C14H16N4O3 [P-1, triclinic] by r2SCAN+rVV10 => electron density of states mass 5.1 m_e, effective density of conduction states at 300 K 2.9e+20 per cm³, distance to the next conduction band 0.38 eV, hole mass 20 m_e, hole density of states mass 12 m_e, effective density of valence states at 300 K 1.1e+21 per cm³
CeNF [P4/nmm, tetragonal] by r2SCAN meta-GGA => electron density of states mass 39 m_e, effective density of conduction states at 300 K 6.2e+21 per cm³, distance to the next conduction band 0.00 eV, hole mass 1.7 m_e, hole density of states mass 6.0 m_e, effective density of valence states at 300 K 3.7e+20 per cm³
tialite (dialuminium titanium pentaoxide) by r2SCAN meta-GGA => electron density of states mass 2.9 m_e, effective density of conduction states at 300 K 1.3e+20 per cm³, distance to the next conduction band 0.00 eV, hole mass 1.2 m_e, hole density of states mass 1.3 m_e, effective density of valence states at 300 K 3.7e+19 per cm³
TiV(PO4)3 [R3c] by r2SCAN meta-GGA => electron density of states mass 10 m_e, effective density of conduction states at 300 K 8.2e+20 per cm³, distance to the next conduction band 0.00 eV, hole mass 5.5 m_e, hole density of states mass 8.2 m_e, effective density of valence states at 300 K 5.9e+20 per cm³
Al2Ra2O5 [Ima2, orthorhombic] by r2SCAN meta-GGA => electron density of states mass 0.36 m_e, effective density of conduction states at 300 K 5.5e+18 per cm³, distance to the next conduction band 1.67 eV, hole mass 3.1 m_e, hole density of states mass 9.5 m_e, effective density of valence states at 300 K 7.3e+20 per cm³
AlGa2La3O9 [P-3m1, trigonal] by r2SCAN meta-GGA => electron density of states mass 0.97 m_e, effective density of conduction states at 300 K 2.4e+19 per cm³, distance to the next conduction band 0.00 eV, hole mass 1.7 m_e, hole density of states mass 7.6 m_e, effective density of valence states at 300 K 5.3e+20 per cm³
caesium hexafluorophosphate [R-3m, rhombohedral] by r2SCAN meta-GGA => electron density of states mass 0.57 m_e, effective density of conduction states at 300 K 1.1e+19 per cm³, distance to the next conduction band 2.06 eV, hole mass 12 m_e, hole density of states mass 16 m_e, effective density of valence states at 300 K 1.7e+21 per cm³
AuRbBr6 [P-1, triclinic] by r2SCAN+rVV10 => electron density of states mass 2.4 m_e, effective density of conduction states at 300 K 9.4e+19 per cm³, distance to the next conduction band 0.91 eV, hole mass 2.1 m_e, hole density of states mass 2.0 m_e, effective density of valence states at 300 K 7.2e+19 per cm³
LuLa2SbO7 [Imma, orthorhombic] by r2SCAN meta-GGA => electron density of states mass 0.51 m_e, effective density of conduction states at 300 K 9.2e+18 per cm³, distance to the next conduction band 1.37 eV, hole mass 1.5 m_e, hole density of states mass 2.0 m_e, effective density of valence states at 300 K 7.3e+19 per cm³
BiK3O3 [I-43m, cubic] by r2SCAN meta-GGA => electron density of states mass 6.8 m_e, effective density of conduction states at 300 K 4.4e+20 per cm³, distance to the next conduction band 0.00 eV, hole mass 31 m_e, hole density of states mass 30 m_e, effective density of valence states at 300 K 4.2e+21 per cm³
Be2SrRb2H8 [R-3m, rhombohedral] by r2SCAN+rVV10 => electron density of states mass 1.9 m_e, effective density of conduction states at 300 K 6.5e+19 per cm³, distance to the next conduction band 0.00 eV, hole mass 3.1 m_e, hole density of states mass 3.2 m_e, effective density of valence states at 300 K 1.4e+20 per cm³
Sc3RbO5 [Pnma, orthorhombic] by r2SCAN meta-GGA => electron density of states mass 4.2 m_e, effective density of conduction states at 300 K 2.2e+20 per cm³, distance to the next conduction band 0.00 eV, hole mass 4.5 m_e, hole density of states mass 3.8 m_e, effective density of valence states at 300 K 1.9e+20 per cm³